[DFT (PBEsol)] La₃Sn in #221: calculated band gap = 0.00 eV
[HSE06@PBE] zincblende magnesium selenide: calculated band gap = 3.56 eV; vs lab value: band gap 4.0 eV (zincblende)